Calculated properties

r²SCAN on a learned potential's geometries gives one boron atom introduced into the amorphous Ta4N5 structure (mean value for the set of cells) (remark: a learned potential made the glass; too high, as those sites weren't relaxed in DFT) a median energy of its other sites above the most stable of 2.72 eV.